We ran r2SCAN meta-GGA on Hf2Ru5GaB2 (space group P4/mbm) and found that its nearest neighbours (Ru–B) is 2.19 Å, its nearest neighbours (Ru–Ga) is 2.60 Å and its nearest neighbours (Hf–B) is 2.63 Å.
We ran r2SCAN+U on Ruddlesden-Popper Co2O7Sr3 and found that its interband ε2 (0.5 eV) is 6.4, its interband ε2 (0.75 eV) is 8.5, its interband ε2 (1 eV) is 6.1, its interband ε2 (1.25 eV) is 8.2, its interband ε2 (1.5 eV) is 8.2 and its interband ε2 (2 eV) is 9.6.